Q: What does MACE-MPA-0 (machine-learned potential) give for ordered MgSe$_{0.2}$Te$_{0.8}$ (I$\bar{4}$m2)?
A: The shear modulus (VRH average) is 13.05 GPa, the modulus of elasticity (Hill average) is 35.18 GPa, the C$_{11}$ is 60.68 GPa, the C$_{12}$ is 22.34 GPa, the C$_{13}$ is 32.85 GPa and the C$_{33}$ is 50.55 GPa.